DFT results

a-In-Ga-O (cation ratio In:Ga = 1:2), In atom (neighbours O at 2.08, 2.12, 2.19, 2.21, 2.21 and 2.45 Å; nearest metal Ga at 3.28 Å; 5.79 Å from the defect) at an O vacancy holding one H (charge 0; as H on metal; the missing O was bonded to 1 In and 2 Ga; nearest metals Ga at 1.7 Å, Ga at 1.9 Å, Ga at 3.0 Å, Ga at 3.2 Å and In at 3.3 Å) by LAK on r2SCAN geometries (remark: not checked against measurements; a learned potential made the glass; it may ionize in a larger cell; the isotropic part lacks core polarization; this form is never the stable one in HSE06) -> isotropic ¹¹⁵In HFCC 99.0 MHz, A_min(¹¹⁵In) (hyperfine principal value of smallest magnitude) 97.0 MHz, intermediate-magnitude principal value of the ¹¹⁵In hyperfine tensor 98.0 MHz, principal value of A(¹¹⁵In) with the largest magnitude 102 MHz
amorphous InGaZnO4 surface model (OH coverage = 6.9 nm⁻²), band of the Hf-O stretch of OH bonded to Hf and In (mixed with the bend of OH bonded to Ga and In; one mode per cell) at the reacting site before the step O-H* + O-HfCl3* → (O)2HfCl2* + HCl (earlier: HfCl4 binds at O-H and loses Cl as HCl), slab model with a cell area of 1.2 nm² by GGA-PBEsol (remark: one small patch, and a learned potential made the glass) -> ⟨d⟩ of the stretching bonds 2.030 Å
polar orthorhombic (Pca21) Hf0.75Zr0.25O2 with Ti on 6.25% of the cation sites, stress-free, one quasi-random Hf23Zr7Ti2O64 cell by r2SCAN+rVV10 -> volume per cation site 33.00 Å³, mean polar displacement of the anions from their fluorite sites 0.284 Å
titanium aluminide (P4/mmm), CuAu-type (L1₀), relaxed shear in the (110)[1-10] slip system by GGA-PBEsol -> Cauchy shear stress τ under 1.4% shear deformation 0.55 GPa, Cauchy shear stress τ under 3.5% shear deformation 1.30 GPa, Cauchy shear stress τ under 7% shear deformation 2.60 GPa, Cauchy shear stress τ under 10.5% shear deformation 3.98 GPa, Cauchy shear stress τ under 14% shear deformation 5.31 GPa, Cauchy shear stress τ under 17.5% shear deformation 6.36 GPa
w-aluminum nitride, Ga–Zr defect pair (Ga_{Al}–Zr_{Al}), charge 0, spin 1/2, about Cs symmetry, nucleus: N with 3 Al at 1.85 to 1.87 Å and 1 Zr at 2.14 Å, 2.14 Å from the atom with the most spin by HSE -> ¹⁴N isotropic hyperfine coupling constant -0.34 MHz, axial part b of the ¹⁴N hyperfine interaction (A∥ = a_iso + 2b) 1.97 MHz, Voronoi spin population of the atom 0.052 electrons, l = 1 component of the spin population in the atom's PAW sphere 0.011 electrons
an α-In2Se3-type monolayer of Ga2O3, relaxed from a polar start, fourfold metal below and sixfold above by DFT-LDA (remark: not checked against measurements) -> unit-cell parameter 3.018 Å, thickness from atomic positions (z_max − z_min) 4.43 Å, Δz of the middle anion above the metals' average 0.248 Å, 2D sheet polarization normal to the plane (positive toward the top) -24.24 pC/m, V(top vacuum) − V(bottom vacuum) -2.738 V
bare p(2×2)-reconstructed Si0.5Ge0.5(100) surface with buckled dimers, one impact of a neutral 50 eV Ar atom, incident at 30° from the normal, on a line that passes 1.60 Å from Ge 1.5 Å below the top and 0.75 Å from Ge 2.9 Å below the top, slab at 0 K, at the moment of the greatest force on the projectile by r²SCAN (remark: not checked against measurements; one trajectory, not a mean) -> potential energy U, with U = 0 for the slab at rest and the projectile infinitely far away 26.15 eV
monoclinic hafnia, C–Lu defect pair (C_{O}–Lu_{Hf}), most stable configuration of each charge state by HSE (remark: the supercell may bias an open shell's anisotropy; not checked against measurements) -> CTL (+2/0) referenced to the valence band edge, cell volume changed hydrostatically by -1.5% 3.188 eV, CTL (+2/0) referenced to the valence band edge, cell volume changed hydrostatically by +1.5% 3.103 eV, Fermi level above EV at which the stable charge state changes between +2 and 0, with -2% biaxial strain in the (001) plane 3.262 eV, Fermi level above EV at which the stable charge state changes between +2 and 0, with +2% biaxial strain in the (001) plane 3.081 eV, (+2/0) charge transition level above the VBM at -1% strain under uniaxial stress along [100] 3.177 eV, (+2/0) charge transition level above the VBM at +1% strain under uniaxial stress along [100] 3.093 eV
zircon (ZrSiO4), La–vacancy defect pair (La_{Zr}–V_{O}), charge -1, atom: Zr with 7 O at 2.09 to 2.28 Å, 2.3 Å from the defect by r2SCAN ΔSCF (remark: such values missed their lab check, which had only other elements) -> Zr 3d binding energy shift with respect to the pristine bulk -0.80 eV, initial-state contribution to the Zr 3d core-level shift relative to the perfect crystal -0.43 eV, final-state relaxation contribution to the Zr 3d BE shift from the perfect-lattice value -0.37 eV
single rhodium atom on the (100) face of iron by transition-state theory on RPBE (remark: the same calculation in r2SCAN+rVV10 missed its lab check on barriers; the prefactor is assumed, and may be tenfold off) -> per-path rate constant for adatom exchange with a surface atom at 25 °C 2.2e-06 s⁻¹, per-path rate constant for adatom exchange with a surface atom at 100 °C 0.0097 s⁻¹, per-path rate constant for adatom exchange with a surface atom at 250 °C 140 s⁻¹, per-path rate constant for adatom exchange with a surface atom at 400 °C 28000 s⁻¹
am-Al2O3 with a surface OH concentration of 7.2 per nm², N atom (bonded to 2 C and Si) of intact adsorbed SiH2(NEt2)2, areal coverage of 0.45 per square nanometer by r2SCAN ΔSCF on r2SCAN+rVV10 geometries (remark: its lab check passed, but had no case like this; one small patch, and a learned potential made the glass; the surface is metastable, as it has a lower form) -> BE(N 1s) relative to E_vac of the surface prior to adsorption (single-line experimental calibration) 403.76 eV
In-Ga-Zn oxide (amorphous, 2:3:1 metal atomic ratio), O atom (bonded to 1 In and 2 Ga; 3.36 Å from the defect) at an O vacancy (charge +2; the missing O was bonded to 2 In, 1 Ga and 1 Zn; nearest metals In at 2.3 Å, In at 2.6 Å, Zn at 2.7 Å, Ga at 2.7 Å and In at 3.4 Å) by r²SCAN (remark: such values missed their lab check; a learned potential made the glass) -> ¹⁷O quadrupolar coupling constant C_Q 5.86 MHz, quadrupole asymmetry parameter η 0.10